DFT results

When Mg4STe2Se (space group Pm) is calculated with DFT (r2SCAN) (remark: doubtful), the hole conductivity effective mass (directional harmonic mean) is 0.484 mₑ.
We ran DFT-PBEsol on MoFe<sub>3</sub> (space group I4/mmm) (remark: doubtful; without LO-TO splitting) and found that its highest Γ-point phonon frequency is 251 cm⁻¹.
When K<sub>2</sub>LiSb (space group F-43m) is calculated with MACE-MPA-0 (machine-learned potential), the ΔH<sub>f</sub> is -0.4 eV per atom.
We ran GW (G₀W₀@r2SCAN) on ScGe2GaSeS4 (space group Cm) (on the lattice of ScGe2SbSeS4) and found that its calculated band-gap energy is 0.8 eV.
When KNbO<sub>3</sub> (space group P4mm) (-1.5% [001] uniaxial strain) is calculated with DD-RSH-CAM, the calculated band-gap energy is 3.9 eV.
We ran HSE12s on Cs<sub>2</sub>PbCl<sub>2</sub>At<sub>2</sub> (space group I4/mmm) (under 1.5 GPa pressure) and found that its cell volume per atom is 42 Å^3/atom.
When Pb5SSeTe3 (space group #160) is calculated with DFT (r2SCAN) (remark: without LO-TO splitting), the highest Γ-point phonon frequency is 217 cm⁻¹.
When BiMoN3 (space group Cmcm) (-3% biaxial strain in the (001) plane) is calculated with hybrid DFT (HSE06), the cell volume per atom is 14 Å^3/atom.
When InAl<sub>6</sub>P<sub>7</sub> (space group R3m) is calculated with PET-OMat-S+D3(BJ) (machine-learned potential), the G<sub>VRH</sub> is 43.48 GPa, the polycrystalline Young's modulus (Hill) is 111.2 GPa, the elastic stiffness c11 is 149.3 GPa, the elastic stiffness c12 is 54.91 GPa, the elastic stiffness c13 is 45.24 GPa and the elastic stiffness c33 is 163.8 GPa.
We ran DFT (r2SCAN) on BaLi<sub>2</sub>Se<sub>2</sub> (space group I4/mmm) and found that its lowest optical phonon frequency at Γ (imaginary shown as negative) is 67.34 cm⁻¹, its directionally averaged lattice thermal conductivity κ<sub>L</sub> at room temperature is 2.898 W/(m·K), its κ<sub>L</sub> (⊥ c, 300 K) is 3.167 W/(m·K), its c-axis lattice thermal conductivity at room temperature is 2.359 W/(m·K) and its average κ<sub>L</sub> at room temperature (isotopically pure) is 3.050 W/(m·K).
When MgSnPAs (space group I2<sub>1</sub>2<sub>1</sub>2<sub>1</sub>) is calculated with DFT-PBEsol, the lowest optical phonon frequency at Γ (imaginary shown as negative) is 68.48 cm⁻¹.
We ran DFT (r2SCAN) on AlIn<sub>3</sub>N<sub>2</sub>PAs (space group Pm) and found that its density of states within about 0.4 eV of the Fermi energy is 0.089 states/eV per atom, its largest normal-mode wavenumber at the simulation cell's Brillouin-zone center is 509.4 cm⁻¹ and its alloy formation enthalpy from the Pmm2 parent compounds In<sub>4</sub>N<sub>2</sub>PAs and Al<sub>4</sub>N<sub>2</sub>PAs is 26.86 meV per atom.